Simulation summary

crystal; symmetry; system; functional; remark; result
ZnCd2; Fm-3m; -; AM05; -; "isotropically averaged Drude plasma energy 8.720 eV; bulk resistivity × MFP, directional mean 8.898 10⁻¹⁶ Ω m²"
TiPdTe4; No. 164; keeping the PtPdTe4 lattice; r2SCAN; doubtful; "isotropically averaged Drude plasma energy 2.526 eV; free-carrier plasma energy in the ab plane 2.785 eV; intraband plasma frequency ωp (E ∥ c) 1.905 eV"
Mg2Sn; P63/mmc; on the lattice of Mg2Ga; r2SCAN; -; "isotropically averaged Drude plasma energy 8.144 eV; free-carrier plasma energy in the ab plane 8.746 eV; intraband plasma frequency ωp (E ∥ c) 6.780 eV; bulk resistivity × MFP, directional mean 10.10 10⁻¹⁶ Ω m²; resistivity–mean free path product in the basal plane 9.351 10⁻¹⁶ Ω m²; ρλ along the c-axis 12.03 10⁻¹⁶ Ω m²"
InCuSb; No. 216; -; PBEsol; -; "isotropically averaged Drude plasma energy 7.497 eV; bulk resistivity × MFP, directional mean 10.01 10⁻¹⁶ Ω m²"
RbSrMg4; No. 216; -; r2SCAN; -; "isotropically averaged Drude plasma energy 4.150 eV; bulk resistivity × MFP, directional mean 16.32 10⁻¹⁶ Ω m²"
LaHfGe; No. 129; -; PBEsol; -; "isotropically averaged Drude plasma energy 2.840 eV; free-carrier plasma energy in the ab plane 2.923 eV; intraband plasma frequency ωp (E ∥ c) 2.667 eV; bulk resistivity × MFP, directional mean 16.27 10⁻¹⁶ Ω m²; resistivity–mean free path product in the basal plane 15.29 10⁻¹⁶ Ω m²"
ordered Ta0.5Nb0.5Al2; No. 216; -; PBEsol; -; "isotropically averaged Drude plasma energy 5.053 eV; bulk resistivity × MFP, directional mean 10.29 10⁻¹⁶ Ω m²; Voigt-Reuss-Hill Poisson ratio ν_VRH 0.246; aggregate compressional wave velocity VP 6.366 km/s; transverse acoustic velocity vT in polycrystalline form 3.696 km/s; Debye temperature from elastic constants 489.4 K"
TiPtAl2; No. 123; -; PBEsol; doubtful; "isotropically averaged Drude plasma energy 3.452 eV; free-carrier plasma energy in the ab plane 3.134 eV"
CuZrGe; I4/mmm; on the lattice of CuTiGe; PBEsol; doubtful; "isotropically averaged Drude plasma energy 4.372 eV; free-carrier plasma energy in the ab plane 4.503 eV; intraband plasma frequency ωp (E ∥ c) 4.097 eV; ρλ along the c-axis 18.34 10⁻¹⁶ Ω m²"
ZrTa2VSi2; Cm; -; PBEsol; doubtful; isotropically averaged Drude plasma energy 3.572 eV
MgIn2; P-62m; -; PBEsol; -; "isotropically averaged Drude plasma energy 8.609 eV; free-carrier plasma energy in the ab plane 8.611 eV; intraband plasma frequency ωp (E ∥ c) 8.605 eV; bulk resistivity × MFP, directional mean 8.448 10⁻¹⁶ Ω m²; resistivity–mean free path product in the basal plane 8.671 10⁻¹⁶ Ω m²; ρλ along the c-axis 8.035 10⁻¹⁶ Ω m²"
NbAuZn; No. 63; -; PBEsol; doubtful; "isotropically averaged Drude plasma energy 3.304 eV; bulk resistivity × MFP, directional mean 14.70 10⁻¹⁶ Ω m²"